compound	symmetry	case	functional	remark	result
PdNiCa2	Immm, no. 71	-	HISS	-	mean atomic volume 21.3 Å³/atom
Zn2SrO3	Cmmm, no. 65	-	HSE06 hybrid DFT	-	calculated VBM–CBM gap 1.79 eV
AlWS4	Cmmm, no. 65	-	PET-OMAD-S (machine-learned potential)	-	ω_max(Γ) of the simulation cell 468.9 1/cm
Hf3NbTa4Ge4	Amm2	-	GGA-PBEsol	-	average DOS within approximately ±0.4 eV of the Fermi level 0.417 states/eV per atom; ω_max(Γ) of the simulation cell 265.7 1/cm
orthorhombic antimony triselenide	Pnma, no. 62	-1% uniaxial strain along [001]	MACE-MPA-0+D3(BJ) (machine-learned potential)	-	E_strain 0.302 meV per atom; uniaxial stress (tension positive) -0.355 GPa
Pb5Si3	Cm, no. 8	-	MS0	doubtful: it includes the strain energy of another functional's geometry	formation energy 0.46 eV atom⁻¹
Sr4HfPbO8	P2/m	-	GGA-PBEsol	-	average high-frequency dielectric constant 4.346; static refractive index n(0) averaged over directions 2.085
CuAgBa2	R3m, no. 160	-	HSE06 hybrid DFT	-	calculated VBM–CBM gap 0.00 eV
Sc2B2O4SeS	Cm, no. 8	-	r2SCAN+D3(BJ)	doubtful: it includes the strain energy of another functional's geometry	formation energy -2.58 eV atom⁻¹
Ga2Cu2CaBa	P-3m1, no. 164	-	GGA-PBEsol	-	average DOS within approximately ±0.2 eV of the Fermi level 0.821 states/eV per atom; isotropically averaged Drude plasma energy 4.124 eV; ωp (basal plane) 4.878 eV; c-axis Drude plasma frequency 1.853 eV; directionally averaged resistivity–mean free path product 13.63 10⁻¹⁶ Ω m²; ab-plane ρ × λ 9.922 10⁻¹⁶ Ω m²
Fe3MoSi2	P4/mmm, no. 123	-	DFT-LDA	-	calculated VBM–CBM gap 0.00 eV
Ni2MgAsP	Fmm2, no. 42	-	optB86b-vdW	-	average DOS within approximately ±0.4 eV of the Fermi level 0.464 states/eV per atom
Ir2VTaO8	Immm, no. 71	+0.5% biaxial strain in the (001) plane	GGA-PBEsol	without LO-TO splitting	top zone-centre optical mode 791 1/cm
L12 Pd3V	-	-	SCAN	-	calculated VBM–CBM gap 0.00 eV
V5Mo2	I4/mmm	at 5 GPa	TPSS	-	average DOS within approximately ±0.2 eV of the Fermi level 1.182 states/eV per atom
Al2CuTi	R3m, no. 160	-	r2SCAN meta-GGA	-	product of resistivity and electron mean free path along the c direction 73.75 10⁻¹⁶ Ω m²